Calculated properties

Compound	Symmetry	Method	Remark	Total magnetic moment per atom [Bohr magnetons per atom]	lab value
MgMoB4	P6/mmm, No. 191	r2SCAN meta-GGA	-	0.00	-
Rb20Ge5O4	I222, No. 23	r2SCAN meta-GGA	-	0.05	-
CdBi3	Im-3m, No. 229	r2SCAN+rVV10	-	0.00	-
NiTaVO6	C2/m, No. 12	r2SCAN meta-GGA	-	0.00	-
MgTi2Ta2N6	C2/m	r2SCAN meta-GGA	-	0.00	-
Co5Ga8	P4/mmm	r2SCAN meta-GGA	-	0.00	-
GaO (gallium(II) oxide)	Aea2, No. 41	r2SCAN meta-GGA	-	0.00	-
Nb2V4O9	P-3c1, No. 165	r2SCANh	-	0.00	-
Nb2GeSi2As	P4mm	DFT (PBEsol)	-	0.00	-
VB2 (vanadium diboride)	I4_1/amd, No. 141	r2SCAN meta-GGA	-	0.00	-
orthorhombic perovskite sodium magnesium hydride	-	HSE06 hybrid DFT	-	0.00	-
Na12MgZn12In4Ge16	I-43m, No. 217	r2SCAN meta-GGA	-	0.00	-
BaYbHf2O6	Pmn2_1, No. 31	r2SCAN meta-GGA	-	0.00	-
LiIn3GaP3TeS	P2, No. 3	r2SCAN+rVV10	-	0.00	-
monoclinic divanadium trioxide	-	r2SCAN+U	the magnetic order is undecided	0.00	-
TiTa17C9	R3m, No. 160	r2SCAN meta-GGA	-	0.00	-
ordered Hf0.5Ti0.5S3	Pm, No. 6	HSE06+D3	-	0.00	-
magnetite (triiron tetraoxide)	-	r2SCAN meta-GGA	-	0.57	saturation moment per atom = 0.586 μB (approximate)
SrTe2	P63/mmc	HSE06+D3	-	0.00	-
Mn3TiO8	Pm, No. 6	r2SCAN+U	-	0.00	-
RuBe3	Pmmn	r2SCAN meta-GGA	-	0.00	-
YWB4	Pbam, No. 55	HSE06 hybrid DFT	-	0.00	-
Ag4CdSn	Amm2, No. 38	DFT (PBEsol)	-	0.00	-
Bi4As4O11S	Pc, No. 7	r2SCAN+D4	-	0.00	-